formula, theory, remark, "energy of formation from Al(s), CH₄(g), HCl(g) and H₂(g) [eV]"
Al(CH3)3Cl adsorbed on Mo(110), optB88-vdW//rev-vdW-DF2, "the same calculation in rev-vdW-DF2 missed its lab check; a pose with a barely broken bond is lower; some starts fell apart, so it may be short-lived", -1.08